Simulation summary

Q: What does r2SCAN+rVV10 give for wurtzite AlN doped with 25% Sc on the cation sites ((0001) film, ε_xx = ε_yy = 0%, single SQS cell (Al36Sc12N48)) (remark: not checked against measurements)?
A: The static k value perpendicular to the c-axis at fixed strain is 9.03 and the static dielectric constant along c at fixed strain is 11.97.

Task: estimate the DFT (LDA) result for Ge-doped wurtzite Al0.67Sc0.33N with Ge on 18.8% of cation sites and charge-compensating vacancies on 6.25% of cation sites (no applied stress, one SQS realization with cell contents Al20Sc16Ge9N48).
Answer: static k value perpendicular to the c-axis at fixed strain 10.63 and static dielectric constant along c at fixed strain 16.45

Task: estimate the DFT (LDA) result for wurtzite AlN doped with 8.33% Y on the cation sites ((0001) film, ε_xx = ε_yy = 0%, single SQS cell (Al44Y4N48)) (remark: not checked against measurements).
Answer: static k value perpendicular to the c-axis at fixed strain 8.77 and static dielectric constant along c at fixed strain 10.69

Task: estimate the DFT-r2SCAN result for wurtzite Al0.75Sc0.25N with O on 6.25% of the anion sites and compensating vacancies on 2.08% of the cation sites (stress-free, one quasi-random Al35Sc12N45O3 cell).
Answer: static k value perpendicular to the c-axis at fixed strain 8.89 and static dielectric constant along c at fixed strain 11.54

Task: estimate the DFT (LDA) result for wurtzite AlN co-doped with B (16.7% of cation sites) and Gd (16.7% of cation sites) (no applied stress, one SQS realization with cell contents Al32B8Gd8N48).
Answer: static k value perpendicular to the c-axis at fixed strain 11.61 and static dielectric constant along c at fixed strain 14.02

Q: What does DFT-r2SCAN give for wurtzite Al0.67Sc0.33N doped with 16.7% Y on the cation sites ((0001) film, ε_xx = ε_yy = +2%, single SQS cell (Al24Sc16Y8N48)) (remark: not checked against measurements)?
A: The static k value perpendicular to the c-axis at fixed strain is 11.08 and the static dielectric constant along c at fixed strain is 18.23.

Q: What does DFT-PBEsol give for Hf-doped wurtzite AlN with Hf on 6.25% of cation sites and charge-compensating vacancies on 2.08% of cation sites ((0001) film, ε_xx = ε_yy = -2%, single SQS cell (Al44Hf3N48)) (remark: not checked against measurements)?
A: The static k value perpendicular to the c-axis at fixed strain is 8.59 and the static dielectric constant along c at fixed strain is 10.29.

Q: What does DFT (LDA) give for wurtzite GaN co-doped with Mg (25% of cation sites) and Ge (25% of cation sites) (no applied stress, one SQS realization with cell contents Ga24Mg12Ge12N48) (remark: not checked against measurements)?
A: The static k value perpendicular to the c-axis at fixed strain is 9.89 and the static dielectric constant along c at fixed strain is 10.83.

Q: What does DFT (LDA) give for wurtzite ZnO co-doped with Li (25% of cation sites) and Al (25% of cation sites) (no applied stress, one SQS realization with cell contents Zn24Li12Al12O48) (remark: not checked against measurements)?
A: The static k value perpendicular to the c-axis at fixed strain is 8.51 and the static dielectric constant along c at fixed strain is 8.99.

Q: What does DFT (LDA) give for wurtzite GaN doped with 16.7% Sc on the cation sites ((0001) film, ε_xx = ε_yy = -3%, single SQS cell (Ga40Sc8N48)) (remark: not checked against measurements)?
A: The static k value perpendicular to the c-axis at fixed strain is 9.86 and the static dielectric constant along c at fixed strain is 11.12.

Q: What does DFT-HSE06 give for wurtzite GaN co-doped with Mg (33.3% of cation sites) and Ta (16.7% of cation sites) (no applied stress, one SQS realization with cell contents Ga24Mg16Ta8N48) (remark: not checked against measurements)?
A: The static k value perpendicular to the c-axis at fixed strain is 10.20 and the static dielectric constant along c at fixed strain is 12.28.

Q: What does DFT-PBEsol give for wurtzite BeO with Mg on 16.7% of the cation sites (stress-free, one quasi-random Be40Mg8O48 cell) (remark: not checked against measurements)?
A: The static k value perpendicular to the c-axis at fixed strain is 7.43, the static dielectric constant along c at fixed strain is 8.71, the high-frequency relative permittivity ε_∞ perpendicular to c is 3.12 and the ε_∞ parallel to c is 3.18.

Q: What does r2SCAN+rVV10 give for Y-doped wurtzite Zn0.67Mg0.33O with Y on 12.5% of cation sites and charge-compensating vacancies on 6.25% of cation sites (no applied stress, one SQS realization with cell contents Zn23Mg16Y6O48) (remark: not checked against measurements)?
A: The static k value perpendicular to the c-axis at fixed strain is 8.78 and the static dielectric constant along c at fixed strain is 11.50.

Task: estimate the DFT (LDA) result for wurtzite GaN co-doped with Sr (8.33% of cation sites) and Ti (8.33% of cation sites) (no applied stress, one SQS realization with cell contents Ga40Sr4Ti4N48) (remark: not checked against measurements).
Answer: static k value perpendicular to the c-axis at fixed strain 11.44 and static dielectric constant along c at fixed strain 13.56

Q: What does DFT-HSE06 give for wurtzite-type AlN with La substituting 16.7% of the cations in c-axis-oriented columns (Al40La8N48 supercell, zero stress)?
A: The static k value perpendicular to the c-axis at fixed strain is 11.21 and the static dielectric constant along c at fixed strain is 11.77.

Q: What does DFT (LDA) give for wurtzite Al0.75Sc0.25N co-doped with Mg (4.17% of cation sites) and Hf (4.17% of cation sites) (no applied stress, one SQS realization with cell contents Al32Sc12Hf2Mg2N48)?
A: The static k value perpendicular to the c-axis at fixed strain is 9.64 and the static dielectric constant along c at fixed strain is 13.38.

Q: What does DFT-HSE06 give for wurtzite GaN co-doped with Ca (25% of cation sites) and Hf (25% of cation sites) (no applied stress, one SQS realization with cell contents Ga24Ca12Hf12N48) (remark: not checked against measurements)?
A: The static k value perpendicular to the c-axis at fixed strain is 10.74 and the static dielectric constant along c at fixed strain is 13.39.

Q: What does DFT-HSE06 give for wurtzite AlN doped with 25% B on the cation sites (no applied stress, one SQS realization with cell contents Al36B12N48)?
A: The static k value perpendicular to the c-axis at fixed strain is 8.54 and the static dielectric constant along c at fixed strain is 10.96.

Task: estimate the DFT-r2SCAN result for wurtzite AlN with Mg on 6.25% of the cation sites and compensating vacancies on 2.08% of the N sites (no applied stress, one SQS realization with cell contents Al45Mg3N47).
Answer: static k value perpendicular to the c-axis at fixed strain 7.90 and static dielectric constant along c at fixed strain 9.35

Task: estimate the DFT-r2SCAN result for Hf-doped wurtzite Al0.75Sc0.25N with Hf on 6.25% of cation sites and charge-compensating vacancies on 2.08% of cation sites (no applied stress, one SQS realization with cell contents Al32Sc12Hf3N48).
Answer: static k value perpendicular to the c-axis at fixed strain 9.49 and static dielectric constant along c at fixed strain 14.98

Task: estimate the DFT-PBEsol result for wurtzite GaN with Zn on 16.7% of the cation sites and Zr on 16.7% of the cation sites ((0001) film at 0% biaxial strain, one quasi-random Ga32Zn8Zr8N48 cell) (remark: not checked against measurements).
Answer: static k value perpendicular to the c-axis at fixed strain 12.00 and static dielectric constant along c at fixed strain 16.06

Task: estimate the DFT (LDA) result for wurtzite AlN doped with 8.33% B on the cation sites ((0001) film, ε_xx = ε_yy = -2%, single SQS cell (Al44B4N48)) (remark: not checked against measurements).
Answer: static k value perpendicular to the c-axis at fixed strain 8.03 and static dielectric constant along c at fixed strain 9.57

Q: What does DFT-r2SCAN give for wurtzite GaN with Be on 8.33% of the cation sites and Sn on 8.33% of the cation sites (stress-free, one quasi-random Ga40Be4Sn4N48 cell) (remark: not checked against measurements)?
A: The static k value perpendicular to the c-axis at fixed strain is 10.20 and the static dielectric constant along c at fixed strain is 11.46.

Task: estimate the DFT-PBEsol result for wurtzite AlN co-doped with Ga (4.17% of cation sites) and Y (4.17% of cation sites) (no applied stress, one SQS realization with cell contents Al44Ga2Y2N48).
Answer: static k value perpendicular to the c-axis at fixed strain 8.70 and static dielectric constant along c at fixed strain 10.33